{"compound": "La3Zn2Al7", "space_group": "R-3m", "method": "r²SCAN", "unscreened Drude plasma energy [eV]": 3.01, "minimum unscreened plasma energy over polarizations [eV]": 2.92, "lowest-energy plasmon [eV]": 13.19, "localised surface plasmon Q factor (−ε1/ε2) for 633 nm light": 0.19, "solar absorptivity of the opaque material [%]": 34, "daylight transmission at 10 nm thickness [%]": 14}
{"compound": "Ru₂RhPt₆", "space_group": "C2/m, monoclinic", "method": "r²SCAN", "CIE L*": 91, "CIELAB a*": 0.00, "CIELAB b*": 3, "colour coordinate C* (CIELAB)": 3}
{"compound": "Pt₁₂Al₃Sb", "space_group": "P4/mmm, tetragonal", "method": "r²SCAN", "D(EF) [per eV per atom]": 0.44}
{"compound": "pyroxene CaMnGe₂O₆", "method": "r2SCAN+U shifted to the HSE06 gap", "n(589 nm) at 21° from c": 1.82, "refractive index nb at 589 nm": 1.85, "n (λ = 589 nm, E at 35° to a)": 1.88}
{"compound": "Ir₂PdGa₃", "space_group": "P4/mmm, tetragonal", "method": "r²SCAN", "resistivity × MFP, worst axis [×10⁻¹⁶ Ω m²]": 15.9}
{"compound": "Ba3Ir4In4", "space_group": "I-43m", "method": "r²SCAN", "bare plasma frequency ωpl [eV]": 2.59, "RMS Fermi velocity [×10⁵ m/s]": 2.68, "ρλ [×10⁻¹⁶ Ω m²]": 22.1}
{"compound": "YMnFeO5", "space_group": "Pbam", "method": "r2SCAN+U", "electron occupation of the 4d subshell per yttrium atom": 1.1, "occupied Y 4d band center relative to the valence band maximum [eV]": -3.58, "electron occupation of the 3d subshell per manganese atom": 4.8, "occupied Mn 3d band center relative to the valence band maximum [eV]": -4.57, "electron occupation of the 3d subshell per iron atom": 5.7, "occupied Fe 3d band center relative to the valence band maximum [eV]": -5.96}
{"compound": "antimony arsenide", "space_group": "R3m, rhombohedral", "method": "r2SCAN+rVV10", "CIE L*": 84, "CIELAB a*": 1, "CIELAB b*": -6, "colour coordinate C* (CIELAB)": 6}